We ran transition-state theory on r2SCAN+rVV10 with PBEsol's prefactor on an isolated Ru adatom on two pseudomorphic Rh layers grown on Ru(0001) (remark: not checked against measurements; the program warned about an electronic state; functionals disagree on its spin; the slab's magnetism may be an artefact; the added element's arrangement is assumed) and found that its surface-diffusion hop rate per path, lowest-barrier direction, 25 °C is 2.9e+09 s⁻¹, its surface-diffusion hop rate per path, lowest-barrier direction, 100 °C is 1.3e+10 s⁻¹, its surface-diffusion hop rate per path, lowest-barrier direction, 250 °C is 6.6e+10 s⁻¹ and its surface-diffusion hop rate per path, lowest-barrier direction, 400 °C is 1.7e+11 s⁻¹.
When a single Ir adatom on Cu(100) under 3% of biaxial compression is calculated with transition-state theory on RPBE with r2SCAN+rVV10's prefactor (remark: not checked against measurements), the surface-diffusion hop rate per path, lowest-barrier direction, 25 °C is 3.2e-05 s⁻¹, the surface-diffusion hop rate per path, lowest-barrier direction, 100 °C is 0.083 s⁻¹, the surface-diffusion hop rate per path, lowest-barrier direction, 250 °C is 640 s⁻¹ and the surface-diffusion hop rate per path, lowest-barrier direction, 400 °C is 91000 s⁻¹.